First-principles data

When the (010) face of Pb$_3$SeTe$_2$ in C2/c (20.2 Å thick layer) is calculated with PET-OMat-S (machine-learned potential), the surface energy is 0.30 J/m2.
When Hf replacing Ti (Hf$_{\mathrm{Ti}}$) (next to 2 Al and 10 Ti) in Ti$_8$Al in I4/mmm (sublattice concentration 1/24) is calculated with r²SCAN+SOC, the density of states within about 0.4 eV of the Fermi level is 1.216 states/eV per atom.
We ran r²SCAN on Zr2Pd4ZnAl in P-3m1 and found that its theoretical band gap is 0.00 eV.
When a neutral Rh monovacancy (V$_{\mathrm{Rh}}$) (site 3 of 3) in Mo$_3$Rh$_5$ in Amm2 (32-atom supercell, Rh-rich conditions) is calculated with SevenNet-l3i5 (machine-learned potential), the formation energy is 2.20 eV.
When NbMo$_5$Ir$_2$ in P-4m2 is calculated with r²SCAN, the lattice constant a is 4.994 Å and the lattice constant c is 5.001 Å.
We ran PET-OMat-S (machine-learned potential) on SnGe$_2$SiS$_8$ in P2 and found that its elastic Debye temperature is 237.4 K.
We ran HSE06 on Re replacing Ga (Re$_{\mathrm{Ga}}$) in GaN (doped with 2.78% rhenium) and found that its theoretical widest gap near the Fermi level is 2.481 eV, its theoretical gap between filled and empty levels is 0.655 eV, its net spin moment of the cell is 0.000 μB and its largest spin moment on one atom is 0.002 μB. Experimentally, undoped GaN (2H, P63mc) has a band gap of 3.44 eV (direct).
When Cu2Ag4Au2Al in Cm is calculated with HSE06, the formation energy is -0.07 eV/atom.
We ran HSE06 on a (110) surface slab of Ba$_3$Ga$_2$ (thickness of about 12 Å, with substitution of the outermost Ba by Eu) and found that its magnetic moment is 0.76 μB/atom.
When the (11-20) surface of Ge5S2Se2Te in R3m (3.9 Å film) is calculated with PBEsol, the theoretical smallest direct gap is 1.040 eV.
We ran PBEsol on the (010) face of Gd$_2$Si$_2$O$_7$ in P2$_1$/c (11.0 Å thick layer) and found that its ionization potential is 6.04 eV.
When the (100) surface of SrCuGaSi2 in I-4m2 (6.4 Å film) is calculated with HSEsol, the density of states within about 0.2 eV of the Fermi level is 0.240 states/eV per atom.